hydroxylated wurtzite ZnO(0001), with 5.6 bridging OH per nm², Cl atom (in Cl4Ta; bonded to Ta; Cl-Ta 2.33 Å; one of 2 alike) of reacted TaCl5 (split into Cl4Ta (on O and Zn) and Cl (on Zn)), coverage 0.92 per nm² / HSE06 ΔSCF on r2SCAN+rVV10 geometries (remark: its lab check passed, but had no case like this; the slab has an unscreened polarization field; the slab's own field lowers the top's lines by roughly 0.2 eV against the substrate's; other products may be lower) / core-level Cl 2p3/2 binding energy (from the vacuum level of the adsorbate-free surface, calibrated to one measured line): 201.90 eV
amorphous HfO2 bearing 6.7 OH groups per square nanometer, Cl atom (bonded to Ge; accepting an H bond from O; one of 3 alike) of intact adsorbed GeCl4, adsorbed at a surface density of 0.84 × 10¹⁴ per cm² / r2SCAN ΔSCF on r2SCAN+rVV10 geometries (remark: its lab check passed, but had no case like this; one small patch, and a learned potential made the glass; at best metastable, as a reacted form is lower) / core-level Cl 2p3/2 binding energy (from the vacuum level of the adsorbate-free surface, calibrated to one measured line): 203.02 eV